| formula | case | method | remark | result |
|---|---|---|---|---|
| Ru(0001) (clean surface) | reaction TiCl4 → TiCl3* + Cl* at a full inhibitor layer of aniline (bound by aniline → C6H6N* + ½ H2; 1.9 per nm²), at a gas pressure of 10 Pa, in a 1.57 nm² simulation cell | transition-state theory on rev-vdW-DF2//r2SCAN+rVV10 | not checked against measurements; with estimated vibrations | Arrhenius E_a of the reaction from the adsorbed state at 250 °C 0.09 eV; log10 of the rate constant from the adsorbed state in s⁻¹ at 250 °C 12.2; log10 of the back-reaction rate constant in s⁻¹ at 250 °C 10.8; log10 of the gross forward rate per site in s⁻¹ at 250 °C, not corrected for the reverse reaction 4.2 |
| amorphous SiO2 surface with 4.1 F atoms per nm² | reaction RuO4 → RuO4* (with its Ru=O added across a bond of the surface's Si, which opens), at a gas pressure of 10 Pa, in a 1.45 nm² simulation cell | transition-state theory on HSE06-D3(BJ)//r2SCAN+rVV10 | r2SCAN+rVV10 missed its lab check on sticking probabilities; a higher saddle may lie on the way; an unconfirmed saddle; one patch of a glass that a learned potential made; the slab has a lower form; with estimated vibrations | Arrhenius E_a of the reaction from the adsorbed state at 250 °C 1.20 eV; log10 of the rate constant from the adsorbed state in s⁻¹ at 250 °C -0.4; log10 of the gross forward rate per site in s⁻¹ at 250 °C, not corrected for the reverse reaction -6.6 |
| W(110) (clean surface) | reaction Ru(tmm)(CO)3 → Ru(tmm)(CO)2* + CO* (Ru(tmm)(CO)3 = tricarbonyl(trimethylenemethane)ruthenium) at a full inhibitor layer of 3-hexyne (bound by hexyne → C6H9* + ½ H2; 3.4 per nm²), at a gas pressure of 10 Pa, in a 1.48 nm² simulation cell | transition-state theory on rev-vdW-DF2//r2SCAN+rVV10 | not checked against measurements; a higher saddle may lie on the way; with estimated vibrations | Arrhenius E_a of the reaction from the adsorbed state at 250 °C 2.65 eV; log10 of the rate constant from the adsorbed state in s⁻¹ at 250 °C -15.1; log10 of the back-reaction rate constant in s⁻¹ at 250 °C -9.8; log10 of the reactive sticking coefficient at 250 °C -29.7 |
| β-Si3N4(0001) with 6.0 OH/nm² and 6.0 NH/nm² | reaction O-H* + HfCp2Cl2 → O-Hf(C5H5)2Cl* + HCl (HfCp2Cl2 = dichlorobis(cyclopentadienyl)hafnium), at a gas pressure of 10 Pa, in a 1.50 nm² simulation cell | transition-state theory on rev-vdW-DF2//r2SCAN+rVV10 | this method missed its lab check on sticking probabilities; the saddle may be that of another motion; the slab has a lower form | Arrhenius E_a of the reaction from the adsorbed state at 250 °C 0.80 eV; log10 of the rate constant from the adsorbed state in s⁻¹ at 250 °C 5.2; log10 of the back-reaction rate constant in s⁻¹ at 250 °C 9.0; log10 of the reactive sticking coefficient at 250 °C -7.4 |
| amorphous Al2O3 with 7.2 OH per nm² | reaction [C6H13S]* + MoCl5 → Cl* + [C6H13S]MoCl4 at a full inhibitor layer of hexanethiol (bound by HexSH + OH* → C6H13S* + H2O; 4.5 per nm²), 1.11 nm² cell, gas at 10 Pa | transition-state theory on optB88-vdW//r2SCAN+rVV10 | not checked against measurements; from a constrained structure, not a true saddle; one patch of a glass that a learned potential made; the slab has a lower form; the top may be a constrained point on the way into the layer; with estimated vibrations | Arrhenius E_a of the reaction from the adsorbed state at 400 °C 0.78 eV; log10 of the rate constant from the adsorbed state in s⁻¹ at 400 °C 4.5; log10 of the reactive sticking coefficient at 400 °C -7.8 |
| OH-terminated amorphous HfO2 (6.7 OH nm⁻²) | reaction O-H* + HfCpCl3 → O-HfCl3* + CpH (HfCpCl3 = trichloro(cyclopentadienyl)hafnium), at a gas pressure of 10 Pa, in a 1.19 nm² simulation cell | transition-state theory on rev-vdW-DF2//r2SCAN+rVV10 | this method missed its lab check on sticking probabilities; one patch of a glass that a learned potential made | Arrhenius E_a of the reaction from the adsorbed state at 250 °C 0.88 eV; log10 of the rate constant from the adsorbed state in s⁻¹ at 250 °C 4.9; log10 of the back-reaction rate constant in s⁻¹ at 250 °C 8.8; log10 of the reactive sticking coefficient at 250 °C 0.0 |
| clean (100) surface of TiN | reaction MoOCl4 → MoOCl3* + Cl* at a full inhibitor layer of butanethiol (bound by BuSH → C4H9S* + ½ H2; 5.6 per nm²), less one molecule per cell,, at a gas pressure of 10 Pa, in a 1.78 nm² simulation cell | transition-state theory on r2SCAN+rVV10 | not checked against measurements; from a constrained structure, not a true saddle; the adsorbed precursor is ionized, so this holds only at about one per cell; the inhibitors move aside, over an unknown barrier; the reference layer relaxed to a lower form; the top may be a constrained point on the way into the layer; with estimated vibrations | Arrhenius E_a of the reaction from the adsorbed state at 400 °C 0.20 eV; log10 of the frequency factor for reaction of the adsorbed molecule in s⁻¹ at 400 °C 12.2; log10 of the rate constant from the adsorbed state in s⁻¹ at 400 °C 10.7; log10 of the gross forward rate per site in s⁻¹ at 400 °C, not corrected for the reverse reaction 4.1 |
| Cu2O(100) with 5.6 bridging OH per nm² (a model of copper's native oxide) | reaction HfCl4 → HfCl3* + Cl* at a full inhibitor layer of (dimethylamino)trimethylsilane (bound by SiMe3(NMe2) + H* → SiC3H9* + C2H7N; 2.8 per nm²), less one molecule per cell,, 1.43 nm² cell, gas at 10 Pa | transition-state theory on r2SCAN+rVV10 | not checked against measurements; from a constrained structure, not a true saddle; with estimated vibrations | Arrhenius E_a of the reaction from the adsorbed state at 250 °C 0.42 eV; log10 of the frequency factor for reaction of the adsorbed molecule in s⁻¹ at 250 °C 14.1; log10 of the rate constant from the adsorbed state in s⁻¹ at 250 °C 10.0; log10 of the back-reaction rate constant in s⁻¹ at 250 °C 7.3; log10 of the gross forward rate per site in s⁻¹ at 250 °C, not corrected for the reverse reaction 4.1 |